At the HSE06 level, vacant O site near the boundary between non-crystalline SiO$_{2}$ and non-crystalline InGaZnO$_{4}$ (z = 6.4 Å into amorphous InGaZnO$_{4}$, with z = 0 at interface 1) (remark: one site in one model; a metastable level; the glass itself may hold the carrier; this method missed its lab check) shows a transition level above valence band of amorphous InGaZnO4 (+1/0) of 2.18 eV.